Task: estimate the r²SCAN+rVV10 result for an atomically thin sheet of Ga₂SeS (C2/m, no. 12) (1 layer).
Answer: electron affinity (EA) 3.5 eV

Q: What does GGA-PBEsol give for a neutral vacancy on the Si sublattice (V(Si)) (site 3 of 4) in Ge₃Si₅ (Amm2, no. 38) (under +1% of biaxial strain in the (100) plane ({110} on the underlying cubic axes), 32-atom cell)?
A: The average outward breathing displacement of the defect's nearest neighbours is -0.145 Å and the largest displacement of a host atom is 0.367 Å.

Task: estimate the GGA-PBE result for a (001) slab of MgCuAs (P4/nmm, no. 129) (19.0 Å film).
Answer: specific surface energy 0.6 J/m2

Task: estimate the HSEsol result for the (110) surface of zinc-blende AlAs (F-43m) (10.0 Å film).
Answer: electron affinity (EA) 4.4 eV
Experimentally, AlAs (zincblende, F-43m) has an electron affinity of 3.5 eV (298 K).

Task: estimate the GGA-PBEsol result for a Ge dopant on a P site (Ge(P)) in Al₂NP (P3m1, no. 156) (1 in 9).
Answer: a 3.432 Å, unit cell dimension c 5.869 Å, average nearest-neighbor distance at the 4-coordinate dopant site 2.369 Å and volume change per atom 0.200 %

Task: estimate the GGA-PBE result for a (0001) surface slab of TaGe₂ (about 11 Å thick, with As for the outermost Ge).
Answer: electronic density of states near the Fermi level (within about 0.2 eV) 0.315 states/eV per atom

Q: What does rSCAN give for the (010) surface of Sb2SeTe2 (Pm) (14.7 Å film)?
A: The electron affinity (EA) is 4.6 eV.

Q: What does r²SCAN give for Ga₃PN₂ (Cmc2₁, no. 36) (remark: doubtful: it includes the strain energy of another functional's geometry)?
A: The mixing enthalpy with respect to P3m1 GaP and P3m1 GaN is 136.0 meV/atom.

Q: What does PBEsol+SOC give for the (001) surface of TaNb2C3 (I4/mmm) (6.7 Å film)?
A: The E_vac − EF is 3.5 eV.

Q: What does LDA give for an atomically thin sheet of ZrTiS₆?
A: The hole effective mass (harmonic mean over directions) is 0.464 m_0 and the average two-dimensional elastic modulus E2D is 93.93 N/m.

Task: estimate the rev-vdW-DF2 result for an atomically thin sheet of BiSbSeTe₂ (P2₁/m, no. 11) (2 layers).
Answer: electron affinity (EA) 4.5 eV

Task: estimate the WC result for L10 AgAu (P4/mmm).
Answer: electronic density of states near the Fermi level (within about 0.4 eV) 0.266 states/eV per atom and ΔH_mix from the Fm3̄m end members Ag and Au -63.33 meV/atom

Q: What does HSE give for the (11-20) surface of LaCuOS (P-6m2) (4.0 Å film)?
A: The calculated E_gap is 3.2 eV.
Experiment gives LaCuOS (1111) a band gap of 3.1 eV (p-type).

Q: What does GGA-PBE give for the (001) surface of rutile SnO2 (P42/mnm) (8.1 Å film)?
A: The electron affinity (EA) is 5.9 eV.
In the lab, SnO2 (P42/mnm) shows an electron affinity of 4.45 eV.

Q: What does LDA (VWN) give for Sc₈CuAg₃Al₄ (Pm3̄m, no. 221)?
A: The electronic density of states near the Fermi level (within about 0.4 eV) is 0.842 states/eV per atom.

Q: What does HSE give for an atomically thin sheet of 3R-MoSSe (1 layer) (remark: doubtful)?
A: The E_vac − E_VBM is 5.7 eV.

Task: estimate the GGA-PBEsol result for a (112̄0) slab of PbSnSeTe (R3m, no. 160) (4.4 Å film).
Answer: calculated minimum direct band gap 1.150 eV

Q: What does GGA-PBEsol give for a (010) slab of CdBiS₂Br (C2/m, no. 12) (4.0 Å film)?
A: The specific surface energy is 0.2 J/m2.

Q: What does SevenNet-l3i5 (machine-learned potential) give for a Zr dopant on a Ti site (Zr(Ti)) in LiTiO₂ (I4₁/amd, no. 141) (1 in 8)?
A: The energy of substitution is 0.2 eV.

Q: What does MACE-MPA-0 (machine-learned potential) give for IrNiSi₂ (Pmn2₁, no. 31)?
A: The frequency of the lowest Γ-point optical mode (negative values denote imaginary frequencies) is 90.11 cm^-1.

Task: estimate the GGA-PBE result for a neutral vacancy on the P sublattice (V(P)) (site 2 of 2) in In₃Ga₃P₂Sb₄ (P2, no. 3) (24-atom cell).
Answer: calculated highest occupied to lowest unoccupied eigenvalue gap 0.000 eV

Task: estimate the RPBE result for a neutral Al-on-Cu antisite defect (Al(Cu)) in CuAl₂SiN₄ (P6̄m2, no. 187) (32-atom cell, from the pure elements) (remark: doubtful: it includes the strain energy of another functional's geometry).
Answer: formation energy E_f -4.2 eV

Q: What does PBE+D3(BJ) give for a neutral Se-on-Sb antisite (site 2 of 4) in Sb4Te5Se (P1) (30-atom cell) (remark: doubtful)?
A: The M_tot per cell is 0.496 Bohr magnetons and the maximum local spin moment is 0.091 Bohr magnetons.

Q: What does HSE06@PBE give for the (001) surface of KSbSe2 (P2/c) (18.8 Å film)?
A: The calculated minimum direct band gap is 1.702 eV.

Q: What does GGA-PBEsol give for Ga₄TeSeS₂ (Pm, no. 6) (remark: doubtful)?
A: The unit cell dimension c is 9.240 Å and the mean distance to the closest neighbouring atom is 2.376 Å.

Q: What does GGA-PBEsol give for a (112̄0) slab of Co₂GaAl₂ (P3m1, no. 156) (6.0 Å film)?
A: The electronic density of states near the Fermi level (within about 0.2 eV) is 0.946 states/eV per atom.

Task: estimate the rVV10 result for a neutral Hf vacancy in Ti3HfCN3 (P4/mmm) (32-atom cell).
Answer: electronic density of states near the Fermi level (within about 0.4 eV) 0.337 states/eV per atom

Task: estimate the PBE0@PBE result for a (001) slab of NaCl-type TlBr (13.5 Å film).
Answer: calculated minimum direct band gap 4.178 eV
When bulk TlBr (Pm-3m) is measured, the smallest direct gap is 3.02 eV.

Q: What does PET-OMAD-S (machine-learned potential) give for a (100) slab of Cu₃Se₂ (P4̄2₁m, no. 113) (6.2 Å film)?
A: The specific surface energy is 1.2 J/m2.

Task: estimate the GGA-PBEsol result for an atomically thin sheet of SnGeTe₂Se₂.
Answer: E_vac − EF 5.2 eV

Q: What does GGA-PBEsol give for a (110) slab of CaV₂O₆ (C2/m, no. 12) (3.4 Å film)?
A: The specific surface energy is 0.4 J/m2.

Q: What does GGA-PBE give for a (101̄0) slab of CsCdBr₃ (P6₃/mmc, no. 194) (19.8 Å film)?
A: The specific surface energy is 0.1 J/m2.